Simulation summary

Formula  Symmetry  Case  Theory  Remark  Result
amorphous InGaZnO4 (cooled at 3 K/ps)  -  In atom (neighbours O at 2.05, 2.14, 2.15, 2.15 and 2.31 Å; nearest metal Zn at 2.97 Å; 2.11 Å from the defect) with the most spin in its sphere at an O vacancy holding one H (charge 0; as H on metal; the missing O was bonded to 3 In; nearest metals In at 2.1 Å, In at 2.1 Å, In at 2.2 Å, Zn at 2.9 Å and Ga at 3.5 Å)  LAK on r2SCAN geometries  a learned potential made the glass; it may ionize in a larger cell; this form is never the stable one in HSE06  s-channel spin population in the atom's projector augmented-wave sphere 0.037 electrons; p component of the local spin magnetization in the PAW sphere 0.037 electrons; nd↑ − nd↓ in the atom's PAW sphere 0.011 electrons
an O vacancy near the interface of monoclinic ZrO2(001) on amorphous SiO2  -  5.9 Å into the monoclinic ZrO2 from interface 1, at a site bonded to 3 Zr  r²SCAN  one site in one model; shallow levels aren't counted  stable charge state with the Fermi level at the VBM of monoclinic ZrO2 2 e; lowest-formation-energy charge state for EF at the conduction band edge of m-ZrO2 0.00 e
D024 TiPt3  P63/mmc  r2SCAN structure  HSE06 + Boltzmann transport with a constant mean free path  the same calculation in r2SCAN missed its lab check  single-band carrier concentration at 295 K from the absolute value of the mean RH 0.301 ×10²² cm⁻³; ratio of Hall mobility to mean free path (in nm) at 295 K 1.80 cm2/V·s
the aqueous reaction H3PO4 + Hf(NH2)3(NHHf(NH2)3) → Hf(NH2)4 + P(O)(OH)2(OHf(NH2)3)  -  undissociated molecules at 1 mol/L in pure water, no explicit solvent  PBE0-D3(BJ)/SMD//B3LYP-D4  checked against only a few measurements  reaction free energy at 25 °C -143.9 kJ mol⁻¹
amorphous SiO2 with 4.1 OH per nm²  -  etch step (*O)3SiF + NH3(g) → (*O)2SiF(NH2) + *OH (NH3 breaking the Si-O back bond), at the Si that starts bonded to F at 1.58, O at 1.60, O at 1.61 and O at 1.63 Å, whose 1.61 Å bond breaks, 1.45 nm² cell  transition-state theory on rev-vdW-DF2//r2SCAN+rVV10  r2SCAN+rVV10 missed its lab check on barriers; a higher saddle may lie on the way; one patch of a glass that a learned potential made; one site of one small amorphous model; the reference surface relaxed to a lower form; the surface is metastable, as it has a lower form  log₁₀[r(1 Torr, 250 °C)/s⁻¹] for reaction from the gas phase (r per free site) -2.6; log₁₀[r(1 Torr, 600 °C)/s⁻¹] for reaction from the gas phase (r per free site) -0.8; log10(k/s⁻¹) for barrier crossing from the adsorbed state at 25 °C -5.8; log10(k/s⁻¹) for barrier crossing from the adsorbed state at 250 °C 1.7; log10(k/s⁻¹) for barrier crossing from the adsorbed state at 600 °C 5.7
Cd_Al substitutional defect at the 180° DW on (10-10) in wz-AlN  -  inversion boundary IDB* with zigzag structure, defect with q = -1, periodic wall area 93 Å² per defect, wall moved without bending  LDA on r2SCAN+rVV10 geometries  not checked against measurements; uncorrected for its images' field, which can attract the wall  domain-wall step barrier through the defect, easier direction 3.113 eV; energy barrier for the domain wall to step through the defect in the harder direction 3.397 eV; highest overall energy barrier for domain-wall motion past the defect in the easier direction 3.377 eV; overall energy barrier for the domain wall to pass the defect, harder direction 3.416 eV
gas-phase reaction [Cu(NEt2)]2 → 2 Cu(NEt2)  -  -  ωB97M(2)//PBE0-D3(BJ)  not checked against measurements  ΔH_diss at 298 K 270.6 kJ mol⁻¹
the gas-phase dissociation CH3CCl3⁻ (in loosely held pieces) → CCl3CH2⁻ (as loosely held pieces) + H  -  parent molecule: 1,1,1-trichloroethane  ωB97M-V//ωB97X-D3(BJ)  not checked against measurements  dissociation energy (T = 0 K) 1.74 eV
LiTaO3 (lithium tantalate)  #161  structure type LiNbO3, uniaxial strain ⊥ (10-10), laterally clamped  RPBE  not checked against measurements  uniaxial-strain ideal strength σ_ideal at the first Cauchy stress maximum 6.82 GPa; engineering strain corresponding to the ideal tensile strength 6.0 %
Ge-Ge bond breaking by HF in aqueous germanium etching (cluster model GeH2F-GeH3)  -  associative attack at 1 molar etchant, with 3 more water molecules included explicitly  ωB97M-V/C-PCM//B3LYP-D4  this method missed its lab check; in ωB97M-V/SMD it lies below a neighboring minimum, so is no barrier from that side  ΔG‡(TS1) relative to separated reactants (Ge–F formation + 2 H transfers, 25 °C) 49.6 kJ mol⁻¹
a-In–Ga–Zn–O with cation ratio In:Ga:Zn = 1:3:6  -  Zn atom (neighbours O at 1.85, 1.89 and 1.95 Å; nearest metal Zn at 2.57 Å; 2.62 Å from the defect) at an O vacancy (charge +2; the missing O was bonded to 1 Ga and 3 Zn; nearest metals Zn at 2.1 Å, Ga at 2.3 Å, Zn at 2.5 Å, Zn at 2.6 Å and Zn at 3.1 Å)  r2SCAN ΔSCF  not checked against measurements; a learned potential made the glass; includes a lasting rearrangement of the glass; without the cell's charged background, about 0.2 eV higher per unit of positive charge  ΔEB(Zn 2p) with respect to the pristine-film Zn average 0.58 eV
Pca2₁ HfO2 with 9.38% Ce on the cation sites  -  stress-free boundary conditions, one quasirandom Hf29Ce3O64 simulation cell, whole-cell polarization switching that swaps polar and spacer layers  r2SCAN+rVV10  not checked against measurements  end-point energy difference of the switching path (final minus initial) at fixed dopant arrangement -0.1 meV per formula unit; switched charge density along c divided by two (Ps) 50.0 μC/cm²
splitting of a free SnI2 molecule into neutral SnI and I fragments  -  -  CCSD(T)//ωB97X-D3(BJ)  not checked against measurements  BDE(0 K) 2.56 eV
OH-terminated MgO(111) with a bridging OH density of 13.1 nm⁻²  -  C atom (in C6H6N; bonded to N and 2 C) of the adsorbed product of the step OH* + aniline → NHPh* + H2O, surface concentration Γ = 1.09 nm⁻²  PBEsol ΔSCF on r2SCAN+rVV10 geometries  not checked against measurements; the product may have lower forms  C 1s binding energy minus that of C attached to N and 2 C in gas-phase C₆H₅NH₂ -2.98 eV
reaction 3 Ir(acac)3(g) + 7/2 H2(g) + 5 SiH4(g) → Ir3Si5(s) + 9 CH3CHCH2(g) + 9 CH2CO(g) + 9 H2O(g)  -  acac: acetylacetonate  RPBE//rev-vdW-DF2  this method missed its lab check, putting depositions too far uphill  electronic energy change of the reaction, ΔE -2.59 eV; thermodynamic driving force as ΔG of reaction at 200 °C, each gas at 1 bar -15.82 eV; thermodynamic driving force as ΔG of reaction at 300 °C, each gas at 1 bar -18.65 eV; thermodynamic driving force as ΔG of reaction at 400 °C, each gas at 1 bar -21.43 eV
O-site F in amorphous In-Zn mixed oxide ([In]:[Zn] = 1:3)  -  at EF = E_CBM, against ½F2 and ½O2  r²SCAN  a learned potential made the glass; not checked against measurements; the sites that gave a value needn't be typical; some sites trap no further electrons; some of its traps are shallow in r2SCAN, and may ionise in a larger cell  formation energy standard deviation among defect sites, charge -1 0.80 eV